Q: What does HSE06 give for monoclinic In2BiSbTe4 (P2/m, no. 10)?
A: The calculated electronic gap between occupied and empty levels is 0.000 eV.

Task: estimate the RPA@r²SCAN result for orthorhombic V3WIr4 (Imm2, no. 44).
Answer: ΔH_mix relative to VIr (Cmmm) and WIr (Cmmm) -2.865 meV per atom

Task: estimate the r2SCAN result for the monoclinic PdAu2Sn4 (1 1 0) surface (C2/m, no. 12) (11.7 Å film).
Answer: work function 4.37 eV

Task: estimate the HSE06 result for a neutral Cs monovacancy in tetragonal Cs2ZnF5 (P4/mmm, no. 123) (32-atom cell, from the pure elements) (remark: doubtful: it includes the strain energy of another functional's geometry).
Answer: energy of formation 7.11 eV

Task: estimate the r²SCAN+rVV10 result for the tetragonal Nb2Fe (1 0 0) surface (I4/mmm, no. 139) (4.7 Å film).
Answer: work function 3.98 eV

Task: estimate the r2SCAN result for the cubic LiTaRuSi (1 1 0) surface (F-43m, no. 216) (6.4 Å film).
Answer: nearest-neighbor distance averaged over all atoms 2.506 Å, film thickness t from the outermost nuclear positions 6.416 Å and shortest interatomic distance 2.442 Å

Task: estimate the PBEsol result for monoclinic Au6AgIn3 (P2_1/m, no. 11).
Answer: B0 80 GPa

Task: estimate the r²SCAN+rVV10 result for a neutral S antisite on the Se site in tetragonal Pb7S5Se2 (I4/mmm, no. 139) (28-atom cell, from the pure elements).
Answer: energy of formation -0.13 eV

Task: estimate the LDA result for a neutral Fe monovacancy in tetragonal Sr3Fe2O4Cl2 (I4/mmm, no. 139) (33-atom cell).
Answer: mean density of states in a window of roughly ±0.4 eV centred on EF 0.387 states/eV per atom, spin polarization around the Fermi energy -75.86 %, net spin magnetisation per cell 15.97 Bohr magnetons and largest atomic spin magnetic moment 3.132 Bohr magnetons

Q: What does r2SCAN give for the tetragonal Hf3Si2 (1 0 0) surface (P4/mbm, no. 127) (14.0 Å film)?
A: The nearest-neighbor distance averaged over all atoms is 2.612 Å, the film thickness t from the outermost nuclear positions is 12.66 Å and the shortest interatomic distance is 2.411 Å.

Task: estimate the SevenNet-l3i5 (machine-learned potential) result for In substituting for Sc (8-fold site) in Sc5Si3 (P63/mcm) (1 in 30).
Answer: substitution energy E_sub 1.55 eV

Task: estimate the GAM result for the tetragonal La4Zn2O (0 0 1) surface (I4/mmm, no. 139) (7.3 Å film).
Answer: mean density of states in a window of roughly ±0.2 eV centred on EF 1.677 states/eV per atom